First-principles data

formula  symmetry  case  functional  result
C12H24MnN6O2S4  P21/c  -  PBEsol+DMFT  max. long-lived d moment (PM state) 4.780 μB; largest instantaneous d-shell moment m_inst 4.803 μB
Sc2Mn4SiGeC2  Amm2  +2.25% shear strain between [100] and [001]  PBEsol+DMFT  max. long-lived d moment (PM state) 1.108 μB; largest instantaneous d-shell moment m_inst 2.200 μB; quasiparticle mass enhancement 2.342
V2Co4PtGeSi4  I4mm  at 5 GPa  PBEsol+DMFT  max. long-lived d moment (PM state) 0.378 μB; largest instantaneous d-shell moment m_inst 1.868 μB; quasiparticle mass enhancement 1.405
intermetallic ErFeGa5  P4/mmm  -  PBEsol+DMFT  max. long-lived d moment (PM state) 0.335 μB; largest instantaneous d-shell moment m_inst 1.743 μB; quasiparticle mass enhancement 1.302